DFT results

With transition-state theory on HSE06-D3(BJ)//r²SCAN+rVV10, we obtain for the reaction O-H* + Mo(NMe2)4 → O-Mo(NMe2)3* + HNMe2 (Mo(NMe2)4 = tetrakis(dimethylamido)molybdenum) at a full inhibitor layer of (dimethylamino)trimethylsilane (bound by SiMe3(NMe2) + H* → SiC3H9* + C2H7N; 2.8 per nm²), less one molecule per cell, on amorphous SiO2 with 4.1 OH per nm² (1.45 nm² cell, gas at 10 Pa) (remark: not checked against measurements; from a constrained structure, not a true saddle; its electronic state is in doubt; one patch of a glass that a learned potential made; the slab has a lower form; with estimated vibrations) a log10 of the net rate per site in s⁻¹ at 150 °C, ignoring competing reactions of -9.7, a log10 of the net rate per site in s⁻¹ at 250 °C, ignoring competing reactions of -8.8 and a log10 of the net rate per site in s⁻¹ at 350 °C, ignoring competing reactions of -8.1.

With transition-state theory on HSE06-D3(BJ)//r²SCAN+rVV10, we obtain for the reaction O-H* + Mo(NMe2)4 → O-Mo(NMe2)3* + HNMe2 (Mo(NMe2)4 = tetrakis(dimethylamido)molybdenum) on amorphous Al2O3 surface with an OH density of 7.2 nm⁻² (1.11 nm² cell, gas at 10 Pa) (remark: r2SCAN+rVV10 missed its lab check on sticking probabilities; a lower path may exist; a lower, reacted state exists; a structure isn't fully relaxed; one patch of a glass that a learned potential made; the slab has a lower form) a log10 of the net rate per site in s⁻¹ at 150 °C, ignoring competing reactions of 4.2, a log10 of the net rate per site in s⁻¹ at 250 °C, ignoring competing reactions of 4.1, a log10 of the net rate per site in s⁻¹ at 350 °C, ignoring competing reactions of 3.2 and a log10 of the net rate per site in s⁻¹ at 450 °C, ignoring competing reactions of 2.1.